Simulation summary

At the harmonic transition-state theory on rev-vdW-DF2 level, *SiHI2 → *SiI2 + *H on t-MoSi2(112) (tetragonal phase, Si-terminated) (remark: this method missed its lab check on barriers; a pose with a barely broken bond is lower) shows a log10(k_rev/s⁻¹) at 300 °C, per site at unit coverages of 5.1.

According to r2SCAN, an O atom (bonded to 3 In; 3.77 Å from the defect) at an O vacancy (charge +2; the missing O was bonded to 2 Ga and 3 Zn; nearest metals Zn at 2.1 Å, Ga at 2.2 Å, Zn at 2.4 Å, Zn at 2.4 Å and Ga at 2.8 Å) in low-density amorphous InGaZnO4 (5.53 g/cm³) (remark: such values missed their lab check; a learned potential made the glass; includes a lasting rearrangement of the glass) has a ¹⁷O quadrupole coupling C_Q (eQV_zz/h) of 4.25 MHz and a quadrupole asymmetry parameter η of 0.72.